Calculated properties

formula; space group; case; method; remark; result
AlAs; F-43m; PKA on the As sublattice, PKA coordinated by 4 Al, 144-atom supercell, 0 K, recoil direction [0.32 -0.48 1], 26° from the direction to a bonded neighbor, impact parameter 1.1 Å with the Al atom 2.2 Å ahead, single trajectory, PKA energy 18.8 eV; RPBE on r²SCAN geometries; not checked against measurements; trajectory's peak potential energy above that of the defect-free crystal 13.83 eV
clean Ru(10-10); -; recoil ejection of Ru from the surface, velocity given to the outermost Ru at 50° to the outward normal, random open azimuth, bonded to the surface through 8 Ru–Ru bonds, 0.92 nm² cell, T = 0 K; r²SCAN; -; "mean ruthenium-ruthenium bond length to the surface before the kick 2.63 Å; QTAIM charge of the kicked Ru atom prior to the kick -0.05 e; mean partial charge from Bader analysis on the ruthenium attached to it before momentum transfer -0.01 e"
one adsorbed Bi atom on the bare (100) surface of MgO; -; -; r²SCAN+rVV10; "this method missed its lab check on barriers; assumes that the spin changes freely along the path"; Ed (hopping, easiest direction) 0.079 eV
substitutionally S-doped InAlP2 (P-4m2, 1.56% of P sites, 3.4×10²⁰ cm⁻³); -; ordered alloy supercell, periodic charge-neutral doping, pristine r2SCAN lattice constants, SOC not included; r²SCAN; not checked against measurements; "height of the conduction valley at 0.21 of the Γ-to-Z distance above the conduction band minimum in the pristine host 0.133 eV; Δ(E_valley − E_CBM) on doping for the conduction valley at fraction 0.21 from Γ toward Z -0.007 eV; separation of the R conduction valley above the conduction band edge in the pristine host 0.264 eV; Δ(ER − E_CBM) of the conduction valley at R on doping 0.000 eV"
the reaction CH2C(O)CCHC* + O* → CHC(O)CCHC* + OH* on Ir(100); -; -; rev-vdW-DF2; a lower path, on which other bonds change too, may exist; "dTS(C-H), breaking bond 1.41 Å; forming H-O bond distance at the TS 1.24 Å; imaginary frequency of the transition state (magnitude, rigid slab) 1518 cm⁻¹; q_ads(TS), net Bader charge -1.23 e; change in forward activation energy on including zero-point energy -0.15 eV"
a shorted capacitor of polar (Pca21) Hf0.5Zr0.5O2 (001) between Ta-ended TaN(111) electrodes; -; 8 cation planes thick, ordered alloy, rock-salt TaN strained to fit the film, abrupt single-domain model, polarization counted from cubic fluorite, with 1 O removed for each outermost cation at its top interface, polarized away from the top interface; r²SCAN+rVV10; "not checked against measurements; an electrode reconstructed in the reference capacitor; includes any change in the interface's reconstruction"; formation energy of the O-deficient interface from the stoichiometric one, referenced to O2 at 0 K without correction 5.16 eV per O removed
wurtzite AlN; P63mc; Ti on Al's site next to Zn on Al's site, charge -1, spin 1/2, about Cs symmetry, nucleus: Al with 4 N at 1.84 to 1.90 Å, 3.12 Å from the atom with the most spin, mean of 2 alike; DD-PBE0 on HSE06 geometries; the isotropic part lacks core polarization; "isotropic hyperfine parameter a for ²⁷Al 6.18 MHz; ²⁷Al anisotropic hyperfine constant b (A∥ = a + 2b) 0.87 MHz"
gaseous GaMe2(StBu); -; name: (tert-butanethiolato)dimethylgallium; G0W0@ωB97X-D3(BJ)//ωB97X-D3(BJ); not checked against measurements; "ionisation energy of occupied level 8, counted from the highest, degenerate levels grouped 13.8 eV; ionisation energy of occupied level 9, counted from the highest, degenerate levels grouped 14.1 eV; ionisation energy of occupied level 10, counted from the highest, degenerate levels grouped 15.4 eV; ionisation energy of occupied level 11, counted from the highest, degenerate levels grouped 17.8 eV; ionisation energy of occupied level 12, counted from the highest, degenerate levels grouped 21.5 eV; ionisation energy of occupied level 13, counted from the highest, degenerate levels grouped 22.2 eV"
amorphous InGaO_x (In/Ga = 1/5); -; "O atom (bonded to 3 Ga; 3.29 Å from the defect) at interstitial H (charge -1; as H on metal; nearest metals Ga at 1.5 Å, In at 2.5 Å, Ga at 2.8 Å, Ga at 2.9 Å and Ga at 3.2 Å)"; r²SCAN; "not checked against measurements; a learned potential made the glass; usually not the lowest form at this charge; without the cell's charged background, about 0.2 eV higher per unit of positive charge; with the core hole its sign may differ"; "initial-state O 1s core-level binding energy shift relative to the O average in the defect-free film 0.43 eV; O 1s binding energy shift in the initial-state approximation, relative to the same atom without the defect 0.10 eV"
amorphous phase of In-Ga-Zn-O with 3:2:1 cation stoichiometry; -; "O atom (bonded to 2 In, 1 Ga and 1 Zn; 2.50 Å from the defect) at interstitial H (charge -1; as H on metal; nearest metals Ga at 1.7 Å, Ga at 1.9 Å, Ga at 2.8 Å, Ga at 2.9 Å and In at 3.3 Å)"; HSE06 on r²SCAN geometries; "such values missed their lab check; a learned potential made the glass; usually not the lowest form at this charge"; ¹⁷O NMR quadrupolar coupling parameter C_Q -2.18 MHz
clean Co(0001); -; ordered monolayer of the thiol C18H38S (R-SH → RS* + ½ H2, R = octadecyl), 1-molecule cell, 4.76 molecules/nm²; rev-vdW-DF2; "this kind of calculation missed its lab check; such changes were mostly too negative"; Φ_coated − Φ_uncoated -1.86 eV
aqueous cleavage of the Si-O bond of SiF-O at a bridgehead of the cage Si(OSiH2O)3SiH (a cluster model of SiO2) by HF2⁻; -; with 3 extra explicit water molecules and 1 M etchant, via an associative route; B3LYP-D4/C-PCM; this method missed its lab check; Gibbs free energy at 25 °C of the upper point relative to the lower point (points taken from the ωB97M-V barrier) 53.8 kJ mol⁻¹
SiC; P6_3mc; interstitial carbon at an a-type threading edge dislocation (TED), 4H form, slip vector 1/3⟨11-20⟩ on (1-100), line sense along [0001], best core structure found by energy, defect repeat distance along the line 10.1 Å; r²SCAN; -; "distance of the lowest-energy site from the dislocation core centre, charge state 0 0.3 Å; ΔV/V (Voronoi) of its most favorable site in the clean core (q = 0) 20.2 %"
amorphous InGaZnO4 with a surface OH density of 6.9 nm⁻²; -; band of the O-H stretch of OH bonded to Ga (one mode per cell) at the reacting site before the step O-H* + O-SiH2(NEt2)* → (O)2SiH2* + HNEt2 (earlier: SiH2(NEt2)2 binds at O-H and loses NEt2 as HNEt2), cell covering 1.2 square nanometres; rev-vdW-DF2; "such values missed their lab check in r2SCAN+rVV10; one small patch, and a learned potential made the glass"; wave number (harmonic) 3662 cm⁻¹
Al(CH3)2Cl* → Al(CH3)Cl* + CH3* on F-precovered (11.9 nm⁻²) Al/Rh-terminated RhAl(110); -; 1.01 nm² of surface per periodic cell; r²SCAN+rVV10//rev-vdW-DF2; "the same calculation in rev-vdW-DF2 missed its lab check on clean surfaces' barriers; the layer has a lower arrangement that the search missed; the saddle has no imaginary mode on a rigid slab; the surface itself rearranges; the layer rearranges into a higher form than its reference, and a lower one may exist; may include a further rebuilding of the surface; it binds differently on the clean surface"; change in transition-state energy from the clean surface, with both energies relative to the gas -0.17 eV
water-induced Si–Ge bond scission in aqueous SiH2(GeH3)-GeH3 (a molecular model of SiGe); -; no further explicit waters, etchant at 1 mol/L, direct path with no adduct; ωB97M-V/C-PCM//B3LYP-D4; "this method missed its lab check; ωB97M-V's barriers for Ge and SiGe are far above those from measured etch rates"; "Gibbs free energy barrier at 25 °C (largest rise from the reactants or any preceding minimum) 163.3 kJ mol⁻¹; log10 of the Eyring rate constant per bond (s⁻¹) in pure water at 25 °C -15.8"
CoSi2 film grown by thermal ALD from sequential Co(CO)3(NO) and SiH2Cl2 exposures, in that order, on Si-terminated CoSi2(111); -; doses: 10 Pa for 2 s then 100 Pa for 10 s, with 5 s purges; a mean-field microkinetic model on optB88-vdW//rev-vdW-DF2 (worse than guessing on published processes); "this model missed its lab check; the model has no sink for the precursor's carbon, so any that stays limits growth; some by-products' volatility is assumed; saturation is unsure, as dense layers rebuild the surface; no growth of CoSi2, with solid SiO2 favoured; that may be false, as this functional puts deposition too far uphill; not yet steady"; "net number of Co atoms deposited per unit area per cycle at 300 °C 0.027 atoms/nm²; net number of Si atoms deposited per unit area per cycle at 300 °C 0.054 atoms/nm²"
SiO2(101) (α-cristobalite, 4.9 single silanols/nm²); -; "band of the Si-O stretch of O bonded to Hf and Si (mixed with the Hf-O stretch of O bonded to Hf and Si; one mode per cell) at the reacting site after the step O-HfBr3* + H2S → O-HfBr2(SH)* + HBr (earlier: HfBr4 binds at O-H and loses Br as HBr), cell covering 1.6 square nanometres"; r²SCAN+rVV10; "not checked against measurements; the product may have lower forms"; IIR per cell (E ⊥ surface) 320 km/mol
CH3CH2I* → C2H5* + I* on Mo(110) precovered with 1.8 CH2CHCHCH2/nm²; -; 1.12 nm² of surface per periodic cell; harmonic transition-state theory on r²SCAN+rVV10//rev-vdW-DF2; "the same calculation in rev-vdW-DF2 missed its lab check on clean surfaces' barriers; the layer has a lower arrangement that the search missed; any barrier to entering the layer is left out; the saddle is mainly another motion than the bond's breaking; further bonds break past the saddle"; log10 of the reactive sticking coefficient at 300 °C, neglecting site blocking by the layer 0.0
an N vacancy with added H near the interface of Al2O3 on GaN(0001); -; 1.5 Å into the GaN from interface 1, the Ga face, (0001), of GaN against Al2O3; TASK; "one site in one model; a metastable level in HSE06; the passivant doesn't stay bonded at the defect; includes a wider rearrangement of the stack; its depth differs with its charge; the same calculation in HSE06 missed its lab check"; "Fermi level position above the GaN VBM where the stable charge state changes between +4 and +3 1.90 eV; Fermi level position above the GaN VBM where the stable charge state changes between +2 and +1 2.81 eV"
bond-breaking step that turns adsorbed SiFI into adsorbed SiI plus fluorine adatom on Si/Ti-terminated Ti5Si3(0001); -; -; optB88-vdW//rev-vdW-DF2; "the same calculation in rev-vdW-DF2 missed its lab check; the program warned about an electronic state; the barrier may be too low, as DFT didn't follow the whole path"; transition-state energy relative to the adsorbed reactant 0.29 eV
first transition state in the aqueous oxidation of the Si-Ge bond of Si(OH)F2-GeH3 (a cluster model of SiGe) by peracetic acid; -; "3 further explicit waters, etchant at 1 mol/L, multistep oxidation; at this point: Si-O forms and H transfer"; B3LYP-D4/C-PCM; -; "Si–Ge(leaving group) distance 2.382 Å; imaginary frequency magnitude 117 cm⁻¹; length of the partially formed Si-O bond 2.227 Å; forming bond–leaving group bond angle 85 degrees"
(100) germanium substrate, originally bare with buckled dimers in a p(2×2) pattern, that has taken up 4.7 × 10¹⁴ Cl atoms cm⁻²; -; recoil ejection of Cl from the surface, PKA: outermost Cl with 1 Cl–Ge bond to the surface, direction: outward normal, cell: 1.28 nm², temperature: 0 K; r²SCAN; Bader's method divides the host's own bonds unreliably; mean partial charge from Bader analysis on the germanium attached to it before momentum transfer 0.48 e
N on O's site with added H near the interface of amorphous Al2O3 on amorphous InGaZnO4; -; 6.6 Å into the amorphous InGaZnO4 from interface 2; HSE06; "one site in one model; includes a wider rearrangement of the stack; the passivant doesn't stay bonded at the defect; not checked against measurements"; binding energy (positive if bound) relative to interstitial H 4.7 Å into the amorphous InGaZnO4, Fermi level at the CBM of amorphous InGaZnO4 0.14 eV